Computed values

- baddeleyite (zirconium(IV) oxide), neutral oxygen vacancy defect, site 4e at 0.05 0.74 0.52, O-rich: r²SCAN E_f 6.49 eV
- CH₇CuN₉ in C2/c, neutral hydrogen vacancy defect, site 8f at 0.19 0.14 0.37, H-rich: r2SCAN+rVV10 E_f 2.43 eV
- Cd₂SeS in I-42d, neutral selenium vacancy defect, Se-rich: r2SCAN+rVV10 E_f 3.01 eV
- Mo₁₅Se₁₉ in R-3c, neutral selenium vacancy defect, site 12c at 0 0 0.05, Se-rich: r²SCAN E_f 2.52 eV
- Ca₂LaZn₄Si₄ in Immm, neutral calcium vacancy defect, Ca-rich: r²SCAN E_f 3.00 eV
- Ca2MnIr3Ge4 in P-4m2, neutral Ca vacancy, Ca-rich: r²SCAN E_f 3.49 eV
- theta-tantalum(III) nitride, neutral nitrogen vacancy defect, N-rich: r²SCAN E_f 5.26 eV
- D03 Ta3W in Fm-3m, neutral Ta vacancy, site 4a at 0 0 0, Ta-rich: r²SCAN E_f 2.81 eV